Simulation summary

With r2SCAN+rVV10, we obtain for a single In adatom on Nb(110) an adatom–Nb bond length (shortest) at the most stable site of 2.86 Å, a height h at the preferred adsorption site, above the top atom of the clean surface of 2.27 Å, a QTAIM (Bader) charge at the minimum-energy site of -0.14 e and an abs(μ_spin) on the adatom (Hirshfeld, lowest site) of 0.00 μ_B.